gas-phase dissociative ionization e⁻ + Si(CH2SiMe3)(OMe)3 → Si(CH2SiMe3)(OMe)2 + OCH3⁺ (rearranged) + 2 e⁻ / PBE0-D3(BJ)//ωB97X-D3(BJ) (remark: not checked against measurements) / E_th (thermochemical, 0 K): 12.28 eV
the gas-phase dissociative electron attachment e⁻ + CClBr2I → CClBr2 + I⁻ / CCSD(T)//ωB97X-D3(BJ) (remark: not checked against measurements) / E_th (thermochemical, 0 K): -1.30 eV
the reaction Si2H6* + Cl* → SiH3SiH2* + HCl* on Si-terminated CoSi2(111) / harmonic transition-state theory on RPBE//rev-vdW-DF2 (remark: an adsorbed state has a lower form, perhaps behind a barrier; a lower minimum lies just before the saddle; DFT didn't follow the whole path) / log10 k_fwd (s⁻¹ per site, unit coverages) at 200 °C: 2.6 / log10 k_fwd (s⁻¹ per site, unit coverages) at 300 °C: 4.2 / log10 k_fwd (s⁻¹ per site, unit coverages) at 400 °C: 5.3
non-polar orthorhombic Hf0.5Zr0.5O2 (space group Pbcn) with substitutional molybdenum at 12.5% of cation sites and charge-compensating vacancies at 6.25% of cation sites, zero pressure, one Zr14Hf12Mo4O64 SQS / PBEsol (remark: not checked against measurements) / smallest pseudocubic lattice constant: 4.990 Å / intermediate-length cell edge in the pseudocubic setting: 5.102 Å / longest pseudocubic axis: 5.406 Å
interstitial H in non-crystalline In-Ga oxide of metal ratio In:Ga = 3:1, N = 180 atoms, sample 8 / HSE06 + transition-state theory with r²SCAN prefactors (remark: a learned potential made the glass; the activation energy is too high, to judge by measurements) / log10 of the defect diffusion coefficient in cm²/s for charge state +1 at 100 °C: -21.7 / log10 of the defect diffusion coefficient in cm²/s for charge state +1 at 200 °C: -17.5 / log10 of the defect diffusion coefficient in cm²/s for charge state +1 at 300 °C: -14.7 / log10 of the defect diffusion coefficient in cm²/s for charge state +1 at 400 °C: -12.7
B2H6 adsorbate on a clean TiSi2(001) substrate (C54 phase), coverage 0.64 per nm², reacted: 1 of its B on 1 Ti, 1 of its B on 1 Si and 1 Ti, 3 of its H on 1 Ti, rearranged, and in the adsorbate 1 B-H bond opened / r²SCAN+rVV10 (remark: not checked against measurements; the thin slab distorts; the surface is metastable, as it has a lower form; other products may be lower) / reactive adsorption energy from the gas (negative if exothermic): -1.41 eV
reaction Ir(cod)(Cp)* → Ir(cod)* + (Cp)* on Ir(111), cod: 1,5-cyclooctadiene / harmonic transition-state theory on optB88-vdW//rev-vdW-DF2 (remark: the same calculation in rev-vdW-DF2 missed its lab check on barriers; the saddle is mainly another motion than the bond's breaking) / log₁₀ of the forward rate constant k_f (s⁻¹) at 200 °C: 3.0 / log₁₀ of the forward rate constant k_f (s⁻¹) at 300 °C: 4.9 / log₁₀ of the forward rate constant k_f (s⁻¹) at 400 °C: 6.2 / 300 °C reverse rate constant per site at unit coverages, log10(k/s⁻¹): -18.8 / log10 of the fraction of gas-phase collisions with the surface that lead to reaction at 300 °C: -1.7
a-Si3N4 with 4.3 F/nm² and 4.3 NH/nm², (dimethylamino)trimethylsilane adsorbed, 1.16 nm² surface unit cell / transition-state theory on r²SCAN+rVV10 (remark: not checked against measurements; one patch of a glass that a learned potential made; the slab has a lower form) / Arrhenius E_a for molecular desorption at 250 °C: 0.65 eV / log10 of the attempt frequency for molecular desorption in s⁻¹ at 250 °C: 18.0 / log10 of the molecular desorption rate constant in s⁻¹ at 150 °C: 10.3 / log10 of the molecular desorption rate constant in s⁻¹ at 250 °C: 11.8 / log10 of the molecular desorption rate constant in s⁻¹ at 350 °C: 12.8
gas-phase ion-pair formation e⁻ + GaMe2I → GaMe2⁺ + I⁻ + e⁻ / r²SCAN-D4//ωB97X-D3(BJ) (remark: not checked against measurements) / E_th (thermochemical, 0 K): 6.42 eV
single Mo atom on free-standing ML 1H-MoTe2 with one empty Te column / RPBE on r²SCAN+rVV10 geometries (remark: not checked against measurements; the top is a crossing of two electronic states; leaving the opening costs more) / permeation barrier across the sheet, referenced to the landing site: 0.79 eV
CHNHC adsorbate on Ru(10-11) / rev-vdW-DF2 / net QTAIM charge on the adsorbate: -0.81 e / adsorption-induced work function change at a coverage of one adsorbate per 0.93 nm²: -0.66 eV / maximum harmonic vibrational wavenumber of the adsorbate: 3310 cm-1
HfO2:Mg (Pca2₁, 6.25% cation-site substitution, 3.12% of O sites vacant for charge balance), (111) epitaxial film, +2% biaxial strain, alloy modeled by one Hf30Mg2O62 SQS / r²SCAN+rVV10 / average Born effective charge of Mg: 2.25 e / average Born effective charge of Hf: 5.13 e / average Born effective charge of O: -2.56 e